Simulation summary

Within harmonic transition-state theory on optB88-vdW//rev-vdW-DF2, the reaction Ir(C2H4)2(acac)* → Ir(C2H4)(acac)* + C2H4* on Ir(211) precovered with 4.4 Al per nm² (1.82 nm² cell, acac: acetylacetonate) (remark: the same calculation in rev-vdW-DF2 missed its lab check on clean surfaces' barriers; DFT didn't follow the whole path; may be too fast, as any rise to the separated fragments isn't counted) is found to have a log10 γ at 300 °C, γ = reaction probability per gas-surface collision of 0.0.
Within harmonic transition-state theory on r²SCAN+rVV10//rev-vdW-DF2, the reaction Rh(MeCp)(chd)* → Rh(chd)* + (MeCp)* on Rh(111) precovered with 7.6 O per nm² (1.57 nm² cell, chd: 1,3-cyclohexadiene) (remark: the same calculation in rev-vdW-DF2 missed its lab check on clean surfaces' barriers; the layer has a lower arrangement that the search missed; the energy of spin polarization is rev-vdW-DF2's; the search may have missed a lower arrangement of the layer; any barrier to entering the layer is left out; the slab's lower magnetic state isn't used; may be too fast, as any rise to the separated fragments isn't counted) is found to have a log10 of the reactive sticking probability at 300 °C, assuming no blocking by the layer of -1.4.
the reaction CH3OH* → CH2OH* + H* on Ru(10-15) precovered with 2.4 Me-amd per nm² (1.69 nm² cell, Me-amd: N,N'-dimethylacetamidinate) was studied in harmonic transition-state theory on r²SCAN+rVV10//rev-vdW-DF2 (remark: the same calculation in rev-vdW-DF2 missed its lab check on clean surfaces' barriers; any barrier to entering the layer is left out), where its log10 of the reactive sticking probability at 300 °C, assuming no blocking by the layer equals -1.2.
AlH3–N(CH3)3 bond cleavage in adsorbed AlH3(N(CH3)3) on Mo(110) precovered by 5.3 I/nm², giving AlH3* + N(CH3)3* (1.12 nm² cell) was studied in harmonic transition-state theory on RPBE//rev-vdW-DF2 (remark: the layer rearranges into a higher form than its reference, and a lower one may exist; no saddle, and the path may rise further; may be too fast, as any rise to the separated fragments isn't counted), where its log10 of the reactive sticking probability at 300 °C, assuming no blocking by the layer equals -3.7.
the splitting of surface-bound SiH2I2 into adsorbed SiHI2 and one hydrogen adatom on the silicon-terminated (10-12) face of NbSi2 precovered with 16.3 fluorine atoms per square nanometer (1.53 nm² cell) was studied in harmonic transition-state theory on optB88-vdW//rev-vdW-DF2 (remark: the same calculation in rev-vdW-DF2 missed its lab check on clean surfaces' barriers; the layer has a lower arrangement that the search missed; the surface itself rearranges; the layer rearranges into a higher form than its reference, and a lower one may exist; may include a further rebuilding of the surface; only an estimate, as no saddle converged), where its log10 of the reactive sticking probability at 300 °C, assuming no blocking by the layer equals -18.2.
Within harmonic transition-state theory on RPBE//rev-vdW-DF2, adsorbed SiH2Cl2 → adsorbed SiHCl2 + adsorbed H on Co/Si-terminated CoSi(100) bearing 3.2 Me-amd ligands per nm² (1.56 nm² cell, Me-amd: N,N'-dimethylacetamidinate) (remark: the layer has a lower arrangement that the search missed; any barrier to entering the layer is left out; only an estimate, as no saddle converged) is found to have a log10 of the reactive sticking probability at 300 °C, assuming no blocking by the layer of -17.1.
Within harmonic transition-state theory on r²SCAN+rVV10//rev-vdW-DF2, surface reaction Si3H8* → SiH3SiH2* + SiH3* over Si-terminated tetragonal WSi2(112) pre-covered by 14.5 F atoms per square nanometre (1.24 nm² cell) (remark: the same calculation in rev-vdW-DF2 missed its lab check on clean surfaces' barriers; the layer has a lower arrangement that the search missed; the surface itself rearranges; counts from the reactant's rearranged layer; may include a further rebuilding of the surface; a lower path may have been missed; only an estimate, as no saddle converged) is found to have a log10 of the reactive sticking probability at 300 °C, assuming no blocking by the layer of -25.5.
Within harmonic transition-state theory on rev-vdW-DF2, the reaction NiCp2* → Ni(Cp)* + (Cp)* on Ni/Si-terminated NiSi(111) precovered with 7.8 Ni per nm² (1.54 nm² cell) (remark: this method missed its lab check on clean surfaces' barriers; may be too fast, as any rise to the separated fragments isn't counted) is found to have a log10 γ at 300 °C, γ = reaction probability per gas-surface collision of 0.0.
Within harmonic transition-state theory on rev-vdW-DF2, Cl loss from AlCl3* to give AlCl2* and Cl* on the Al-terminated (110) facet of Al3Ti already carrying 17.1 Al adatoms per nm² (1.4 nm² cell) (remark: this method missed its lab check on clean surfaces' barriers; may be too fast, as any rise to the separated fragments isn't counted) is found to have a log10 γ at 300 °C, γ = reaction probability per gas-surface collision of 0.0.
Within harmonic transition-state theory on r²SCAN+rVV10//rev-vdW-DF2, the reaction Cu(P(CH3)3)(Cp)* → Cu(Cp)* + P(CH3)3* on Al-terminated θ-CuAl2(001) precovered with 6.0 C2H5 per nm² (1.83 nm² cell) (remark: the same calculation in rev-vdW-DF2 missed its lab check on clean surfaces' barriers; the surface itself rearranges; the layer rearranges into a higher form than its reference, and a lower one may exist; the search may have missed a lower arrangement of the layer; getting through the layer probably has a higher barrier; may be too fast, as any rise to the separated fragments isn't counted) is found to have a log10 of the reactive sticking probability at 300 °C, assuming no blocking by the layer of -15.7.
the reaction NiCp(NO)* → Ni(NO)* + (Cp)* on Al/Ni-terminated NiAl(110) precovered with 22.4 Ni per nm² (0.94 nm² cell) was studied in harmonic transition-state theory on rev-vdW-DF2 (remark: this method missed its lab check on clean surfaces' barriers; the surface itself rearranges; the layer rearranges into a higher form than its reference, and a lower one may exist; only an estimate, as no saddle converged; may be too fast, as any rise to the separated fragments isn't counted), where its log10 γ at 300 °C, γ = reaction probability per gas-surface collision equals 0.0.
Within harmonic transition-state theory on r²SCAN+rVV10//rev-vdW-DF2, the elementary step Rh(CH2CHCH2)(CO)2* → Rh(CH2CHCH)(CO)2* + H* on RhAl(110) (Al/Rh termination, C2H5 precoverage 4.0 nm⁻²) (1.01 nm² cell) (remark: the same calculation in rev-vdW-DF2 missed its lab check on clean surfaces' barriers; the barrier may be too high, as the path starts above the reactants' lowest state; the layer rearranges into a higher form than its reference, and a lower one may exist; may be too fast, as any rise to the separated fragments isn't counted) is found to have a log10 of the reactive sticking probability at 300 °C, assuming no blocking by the layer of 0.0.
Within harmonic transition-state theory on RPBE//rev-vdW-DF2, the Mo(CO)6* → Mo(CO)5* + CO* step on Si-terminated tetragonal-phase MoSi2(112) at a CH3 pre-coverage of 4.8 nm⁻² (1.65 nm² cell) (remark: the surface itself rearranges; the layer rearranges into a higher form than its reference, and a lower one may exist; may be too fast, as any rise to the separated fragments isn't counted) is found to have a log10 of the reactive sticking probability at 300 °C, assuming no blocking by the layer of -49.9.
the reaction ScCp3* → ScCp2* + (Cp)* on Al/Sc-terminated Al3Sc(111) precovered with 2.5 (Cp) per nm² (2.03 nm² cell) was studied in harmonic transition-state theory on rev-vdW-DF2 (remark: this method missed its lab check on clean surfaces' barriers; any barrier to entering the layer is left out; only an estimate, as no saddle converged; may be too fast, as any rise to the separated fragments isn't counted), where its log10 of the reactive sticking probability at 300 °C, assuming no blocking by the layer equals -3.3.
the splitting of surface-bound MoOCl4 into adsorbed MoOCl3 and one chlorine adatom on the silicon-terminated (110) face of Mo3Si precovered with 5.2 iodine atoms per square nanometer (1.35 nm² cell) was studied in harmonic transition-state theory on RPBE//rev-vdW-DF2 (remark: any barrier to entering the layer is left out; only an estimate, as no saddle converged; may be too fast, as any rise to the separated fragments isn't counted), where its log10 of the reactive sticking probability at 300 °C, assuming no blocking by the layer equals -4.4.
Within harmonic transition-state theory on optB88-vdW//rev-vdW-DF2, the reaction H2* → 2 H* on Si-terminated MnP-type RhSi(011) (axes b < a < c) precovered with 15.2 H per nm² (1.58 nm² cell) (remark: the same calculation in rev-vdW-DF2 missed its lab check on clean surfaces' barriers; any barrier to entering the layer is left out) is found to have a log10 of the reactive sticking probability at 300 °C, assuming no blocking by the layer of -4.9.